First-principles data

[PBE] Ba₂O₆SnTi [P4/mmm], +1.2% strain applied along the [001] axis: electron band mass = 0.29 m₀
[PBE] KLaTi2O6 [P4/mmm], -1.6% biaxial strain in the (001) plane (remark: doubtful): electron band mass = 0.62 m₀
[PBEsol] Ge2HfSnO6 [P4/mmm] (remark: doubtful): electron band mass = 0.28 m₀
[GFN1-xTB (tight binding)] 24R-CSi, biaxial ε∥ = +1%, (0001) plane: electron band mass = 0.59 m₀ [experiment: unstrained CSi (alpha, wurtzite, P63mc): electron mass = 0.6 m_e (300 K)]
[PBE] Mg5S4Se [R3m]: electron band mass = 0.24 m₀
[PBE] Cd₃HgS₅Zn [Cm]: electron band mass = 0.11 m₀
[PBEsol] WMoO6 [P21], +1% biaxial strain in the (001) plane (remark: doubtful): electron band mass = 0.41 m₀
[GLLB-SC] Y2O3 [R-3c]: electron band mass = 0.50 m₀